Simulation summary

r2SCAN meta-GGA run on In2AlPAs2 [P-3m1] finished: E_f = -0.2 eV/atom
HSE06 hybrid DFT run on GaPd6 [#148] finished: E_f = -0.3 eV/atom